First-principles data

The reaction [C2H2N3]H* + HfCp(NMe2)3 → [C2H2N3]Hf(C5H5)(NMe2)2* + HNMe2 (HfCp(NMe2)3 = (cyclopentadienyl)tris(dimethylamido)hafnium) at a full inhibitor layer of 1,2,4-triazole (bound by triazole → C2H3N3*; 3.8 per nm²) on clean Ru(0001) surface (1.57 nm² surface unit cell, gas-phase pressure of 10 Pa) was studied in transition-state theory on optB88-vdW//r2SCAN+rVV10 (remark: not checked against measurements; with estimated vibrations), where its log10(net TOF / s⁻¹) at 150 °C, without competing reactions equals -13.2, its log10(net TOF / s⁻¹) at 250 °C, without competing reactions equals -12.0 and its log10(net TOF / s⁻¹) at 350 °C, without competing reactions equals -11.2.
The reaction [C4H9O3P]H* + Hf(NMe2)4 → [C4H9O3P]Hf(NMe2)3* + HNMe2 (Hf(NMe2)4 = tetrakis(dimethylamido)hafnium) at a full inhibitor layer of butylphosphonic acid (bound by BuPO3H2 + OH* → PC4H10O3* + H2O; 5.4 per nm²), less one molecule per cell, on a-Al2O3 (7.2 OH/nm²) (1.11 nm² surface unit cell, gas-phase pressure of 10 Pa) was studied in transition-state theory on r2SCAN+rVV10 (remark: not checked against measurements; an upper limit; one patch of a glass that a learned potential made; the reference layer relaxed to a lower form; the slab has a lower form; with estimated vibrations), where its log10(net TOF / s⁻¹) at 150 °C, without competing reactions equals 4.1, its log10(net TOF / s⁻¹) at 250 °C, without competing reactions equals 4.1 and its log10(net TOF / s⁻¹) at 350 °C, without competing reactions equals 4.0.
The reaction C2H3O2* + NH3 → AcOH + NH2* at a full inhibitor layer of acetic acid (bound by AcOH → C2H3O2* + ½ H2; 6.7 per nm²) on clean Cu(111) surface (1.48 nm² surface unit cell, gas-phase pressure of 10 Pa) was studied in transition-state theory on optB88-vdW//r2SCAN+rVV10 (remark: r2SCAN+rVV10 missed its lab check on layers' densities and losses; includes a rearrangement of the surface; other bonds change too), where its log10(net TOF / s⁻¹) at 150 °C, without competing reactions equals -5.2, its log10(net TOF / s⁻¹) at 250 °C, without competing reactions equals -3.9, its log10(net TOF / s⁻¹) at 350 °C, without competing reactions equals -3.1 and its log10(net TOF / s⁻¹) at 450 °C, without competing reactions equals -2.6.
Within transition-state theory on ωB97M-V//r2SCAN+rVV10, the reaction [C6H5S]* + HfCp(NMe2)3 → NMe2* + [C6H5S]Hf(C5H5)(NMe2)2 (HfCp(NMe2)3 = (cyclopentadienyl)tris(dimethylamido)hafnium) at a full inhibitor layer of benzenethiol (bound by PhSH + NH2* → C6H5S* + NH3; 3.4 per nm²) on amorphous Si3N4 with 4.3 NH2 and 4.3 NH per nm² (1.16 nm² cell, gas at 10 Pa) (remark: not checked against measurements; from a constrained structure, not a true saddle; its edge-sharing tetrahedra may be unusually reactive; one patch of a glass that a learned potential made; the final products' energy is unknown; the slab has a lower form; with estimated vibrations) is found to have a log10(net TOF / s⁻¹) at 150 °C, without competing reactions of -62.0, a log10(net TOF / s⁻¹) at 250 °C, without competing reactions of -51.0 and a log10(net TOF / s⁻¹) at 350 °C, without competing reactions of -43.5.
Within transition-state theory on rev-vdW-DF2//r2SCAN+rVV10, the reaction Hf(NMe2)4 → C8H23HfN4* + H* (by C-H scission; Hf(NMe2)4 = tetrakis(dimethylamido)hafnium) at a full inhibitor layer of 1,2,4-triazole (bound by triazole → C2H3N3*; 2.7 per nm²), less one molecule per cell, on bare W(110) (1.48 nm² cell, gas at 10 Pa) (remark: not checked against measurements; with estimated vibrations) is found to have a log10(net TOF / s⁻¹) at 150 °C, without competing reactions of 3.2, a log10(net TOF / s⁻¹) at 250 °C, without competing reactions of 2.2 and a log10(net TOF / s⁻¹) at 350 °C, without competing reactions of 0.8.
Within transition-state theory on rev-vdW-DF2//r2SCAN+rVV10, the reaction [C4H9O3P]H* + MoOCl4 → [C4H9O3P]MoOCl3* + HCl at a full inhibitor layer of butylphosphonic acid (bound by BuPO3H2 + OH* → PC4H10O3* + H2O; 3.4 per nm²) on a-SiO2 (4.1 OH/nm²) (1.45 nm² surface unit cell, gas-phase pressure of 10 Pa) (remark: not checked against measurements; a chelated product may be lower; an unconfirmed saddle; one patch of a glass that a learned potential made; the slab has a lower form; with estimated vibrations) is found to have a log10(net TOF / s⁻¹) at 250 °C, without competing reactions of -3.5, a log10(net TOF / s⁻¹) at 400 °C, without competing reactions of -2.8 and a log10(net TOF / s⁻¹) at 550 °C, without competing reactions of -2.3.
The reaction O-[C3H9Si]* + MoO2Cl2 → O-MoOCl2(O[C3H9Si])* at a full inhibitor layer of (dimethylamino)trimethylsilane (bound by SiMe3(NMe2) + H* → SiC3H9* + C2H7N; 3.9 per nm²) on a-Ta2O5 (4.7 OH/nm²) (1.27 nm² surface unit cell, gas-phase pressure of 10 Pa) was studied in transition-state theory on rev-vdW-DF2//r2SCAN+rVV10 (remark: not checked against measurements; one patch of a glass that a learned potential made; the product can fall back, so it assumes a further step that takes 1 s; the slab has a lower form; with estimated vibrations), where its log10(net TOF / s⁻¹) at 250 °C, without competing reactions equals -22.2, its log10(net TOF / s⁻¹) at 400 °C, without competing reactions equals -19.3 and its log10(net TOF / s⁻¹) at 550 °C, without competing reactions equals -18.4.
Within transition-state theory on HSE06-D3(BJ)//r2SCAN+rVV10, the reaction Mo(C6H6)2 → Mo(C6H6)* + C6H6 on amorphous HfO2 with 6.7 OH per nm² (1.19 nm² cell, gas at 10 Pa) (remark: r2SCAN+rVV10 missed its lab check on sticking probabilities; a lower path may exist; a structure isn't fully relaxed; its electronic state is in doubt; one patch of a glass that a learned potential made; the saddle covers only part of the step; the saddle may be that of another motion) is found to have a log10(net TOF / s⁻¹) at 150 °C, without competing reactions of -8.7, a log10(net TOF / s⁻¹) at 250 °C, without competing reactions of -5.0, a log10(net TOF / s⁻¹) at 350 °C, without competing reactions of -4.0 and a log10(net TOF / s⁻¹) at 450 °C, without competing reactions of -3.4.
Within transition-state theory on optB88-vdW//r2SCAN+rVV10, the reaction PhPO3H2 → C6H6O3P* + H* (by O-H scission; PhPO3H2 = phenylphosphonic acid) on clean Mo(110) surface (1.12 nm² surface unit cell, gas-phase pressure of 10 Pa) (remark: r2SCAN+rVV10 missed its lab check on sticking probabilities) is found to have a log10(net TOF / s⁻¹) at 150 °C, without competing reactions of 4.3, a log10(net TOF / s⁻¹) at 250 °C, without competing reactions of 4.3, a log10(net TOF / s⁻¹) at 350 °C, without competing reactions of 4.2 and a log10(net TOF / s⁻¹) at 450 °C, without competing reactions of 4.2.
The reaction MoCl5 → MoCl4* + Cl* at a full inhibitor layer of 3-hexyne (bound by hexyne + H* → C6H11*; 2.7 per nm²) on a-TiO2 (4.1 OH/nm²) (1.46 nm² surface unit cell, gas-phase pressure of 10 Pa) was studied in transition-state theory on HSE06-D3(BJ)//r2SCAN+rVV10 (remark: not checked against measurements; from a constrained structure, not a true saddle; its electronic state is in doubt; one patch of a glass that a learned potential made; the product can fall back, so it assumes a further step that takes 1 s; with estimated vibrations), where its log10(net TOF / s⁻¹) at 250 °C, without competing reactions equals -5.7, its log10(net TOF / s⁻¹) at 400 °C, without competing reactions equals -7.6 and its log10(net TOF / s⁻¹) at 550 °C, without competing reactions equals -8.8.
The reaction Cl* + Si2H6 → SiH3* + SiH3Cl on Si(100) (2×1) reconstructed surface with every dimer atom capped by one Cl (1.18 nm² surface unit cell, gas-phase pressure of 10 Pa) was studied in transition-state theory on r2SCAN+rVV10 (remark: this method missed its lab check on sticking probabilities; a higher saddle may lie on the way; a lower, reacted state exists; the saddle covers only part of the step; with estimated vibrations), where its log10(net TOF / s⁻¹) at 150 °C, without competing reactions equals -25.7, its log10(net TOF / s⁻¹) at 250 °C, without competing reactions equals -20.7, its log10(net TOF / s⁻¹) at 350 °C, without competing reactions equals -17.3 and its log10(net TOF / s⁻¹) at 450 °C, without competing reactions equals -14.8.
The reaction EtSH → SEt* + H* (by S-H scission, with the H going to the surface's N; EtSH = ethanethiol) on clean TiN(100) surface (1.16 nm² surface unit cell, gas-phase pressure of 10 Pa) was studied in transition-state theory on r2SCAN+rVV10 (remark: this method missed its lab check on sticking probabilities; the product can fall back, so it assumes a further step that takes 1 s; with estimated vibrations), where its log10(net TOF / s⁻¹) at 150 °C, without competing reactions equals -2.5, its log10(net TOF / s⁻¹) at 250 °C, without competing reactions equals -4.5, its log10(net TOF / s⁻¹) at 350 °C, without competing reactions equals -5.8 and its log10(net TOF / s⁻¹) at 450 °C, without competing reactions equals -6.7.
The reaction Ru(tmm)(CO)3 → Ru(CO)3* + tmm* (Ru(tmm)(CO)3 = tricarbonyl(trimethylenemethane)ruthenium) at a full inhibitor layer of butanethiol (bound by BuSH → C4H9S* + H*; 5.1 per nm²) on clean C54-TiSi2(001) surface (1.57 nm² surface unit cell, gas-phase pressure of 10 Pa) was studied in transition-state theory on rev-vdW-DF2//r2SCAN+rVV10 (remark: not checked against measurements; a surface atom is drawn up, over an unknown barrier; from a constrained structure, not a true saddle; its electronic state is in doubt; other bonds change too; the final products' energy is unknown; the slab has a lower form; with estimated vibrations), where its log10(net TOF / s⁻¹) at 150 °C, without competing reactions equals -45.0, its log10(net TOF / s⁻¹) at 250 °C, without competing reactions equals -36.8 and its log10(net TOF / s⁻¹) at 350 °C, without competing reactions equals -31.3.